Formula & System & Theory & Remark & Oxygen 1s core-level binding energy minus its mean value in the film without defects [eV] \\
\hline
amorphous indium-zinc oxide (1:1 In:Zn) & O atom (of a hydroxyl; neighbours Zn at 2.13 Å (which has 4 O), In at 2.19 Å (6 O), In at 2.20 Å (6 O); H at 1.010 Å; 1.01 Å from the defect) at interstitial H (charge +1; as a hydroxyl; nearest metals Zn at 2.4 Å, Zn at 2.6 Å, In at 2.6 Å, In at 2.8 Å and In at 3.0 Å) & r²SCAN ΔSCF & a learned potential made the glass; without the cell's charged background, about 0.2 eV higher per unit of positive charge & 1.37 \\